Computed values

## ScAlN2 (#123)
SCAN results
remark: doubtful: it includes the strain energy of another functional's geometry
formation energy: -1.67 eV per atom